Simulation summary

NaBH$_8$O$_7$ in P-1, +2% biaxial strain in the (001) plane, other dimensions held by PBE+D3(BJ) => computed band gap E$_g$ 3.9 eV
rocksalt SrSe by PBE+D3 => computed band gap E$_g$ 2.5 eV [experiment: optical gap = 3.73 eV (NaCl type, 300 K, absorption edge)]
NaLi$_2$CuS$_2$ in P-6m2 by r²SCAN => computed band gap E$_g$ 1.0 eV
Cd3MgSe3Te in P3m1, +1% uniaxial strain along [11-20] by GLLB-SC => computed band gap E$_g$ 1.6 eV
KLaTi$_2$O$_6$ in P4/mmm, -1.2% biaxial strain in the (001) plane by HSE06 => computed band gap E$_g$ 3.4 eV
IrPdGe in P4/nmm by PW91 => computed band gap E$_g$ 0.0 eV
GeTiO3 in Amm2, at 16 GPa by GW (G₀W₀@PBEsol) => computed band gap E$_g$ 3.4 eV
MnPdTe$_2$ in P-3m1, -1.5% uniaxial strain along [0001] by PBEsol => computed band gap E$_g$ 0.0 eV